Computed values

With r2SCAN meta-GGA, we obtain for LaMgY$_{2}$ [P4/mmm, no. 123] a largest spin moment within a sphere of 0.34 μB.

Calculations on barium gallate [P6$_{3}$, no. 173] with r2SCAN meta-GGA yield an electrons per atom (filled shells, O 2p) of 5.1 and a band centre from the valence band top (filled shells, O 2p) of -1.53 eV.

Calculations on BaCu2Sn2 [C2/m] with r2SCAN meta-GGA yield a states at the Fermi level per eV per atom of its element (Ba 5d) of 0.50, a states at the Fermi level per eV per atom of its element (Cu 3d) of 0.10, a states at the Fermi level per eV per atom of its element (Sn 5s) of 0.046 and a states at the Fermi level per eV per atom of its element (Sn 5p) of 0.53.

Calculations on AgF$_{6}$GaPd [P4$_{2}$nm, no. 102] with r2SCAN meta-GGA yield a Curie Weiss temperature of -4.3 K.

With r2SCAN meta-GGA, we obtain for PPd$_{6}$SiSr$_{2}$ [R$\bar{3}$m, no. 166] a resistivity times mean free path along worst axis of 34.1 ×10⁻¹⁶ Ω m².

With r2SCAN meta-GGA, we obtain for YSc2Rh [Immm] a plasma frequency of 3.90 eV, a rms Fermi velocity of 3.67 ×10⁵ m/s, a resistivity times mean free path of 12.8 ×10⁻¹⁶ Ω m², a lowest plasma frequency of 3.34 eV, a highest plasma frequency of 4.59 eV and a resistivity times mean free path along best axis of 10.9 ×10⁻¹⁶ Ω m².

With r2SCAN+rVV10, we obtain for Br$_{5}$K$_{2}$NORu [Pnma, no. 62] a quadrupole coupling size (Ru) of 39.5 MHz, a highest NQR line (Ru) of 11.8 MHz, a field gradient Vzz (O) of 8.03 ×10²¹ V/m², a field gradient's asymmetry (O) of 0.07, a quadrupole coupling size (O) of 4.97 MHz and a highest NQR line (O) of 1.49 MHz.

Calculations on FeMg$_{2}$O$_{11}$V$_{3}$ [P$\bar{1}$, no. 2] with r2SCAN+U yield a volume of 12.1 Å³ per atom.

With r2SCAN meta-GGA, we obtain for As$_{4}$Ba$_{3}$Ni$_{4}$ [Pmmm, no. 47] an electrons per atom (filled shells, As 4p) of 4.2 and a band centre from the Fermi level (filled shells, As 4p) of -3.05 eV.

Calculations on Cl$_{6}$CuInNa [C2, no. 5] with r2SCAN+rVV10 yield an energy above hull of 19 meV/atom, a cohesive energy of 3.13 eV/atom and a density of 3.25 g/cm³.

Calculations on Cu$_{2}$F$_{8}$Sr [C2/m, no. 12] with r2SCAN+rVV10 yield an elastic constant (C44) of 13.2 GPa, an elastic constant (C55) of 17.6 GPa, an elastic constant (C66) of 5.9 GPa, an elastic constant (C15) of -16.4 GPa, an elastic constant (C25) of 7.0 GPa and an elastic constant (C35) of -1.1 GPa.

With HSE06 hybrid DFT, we obtain for Ba2Cu3O4Cl2 [I4/mmm] a calculated least direct gap of 3.21 eV.

With HSE06 hybrid DFT, we obtain for Ag$_{2}$F$_{8}$SnSr [P2/m, no. 10] a calculated least direct gap of 3.28 eV, a calculated band gap with spin-orbit coupling of 3.23 eV and a calculated least direct gap with spin-orbit coupling of 3.23 eV.

Calculations on Rh4Zn5Ge [C2/m] with r2SCAN meta-GGA yield a resistivity times mean free path along worst axis of 25.7 ×10⁻¹⁶ Ω m².

With r2SCAN meta-GGA, we obtain for CsF$_{4}$RbSr [I4mm, no. 107] a nearest neighbours (Sr–F) of 2.36 Å, a nearest neighbours (Rb–F) of 2.75 Å and a nearest neighbours (Cs–F) of 2.76 Å.

Calculations on BaPd$_{2}$Sn$_{2}$ [P2$_{1}$/m, no. 11] with r2SCAN meta-GGA yield a permittivity at 633 nm (ε1) of -11 and a permittivity at 633 nm (ε2) of 12.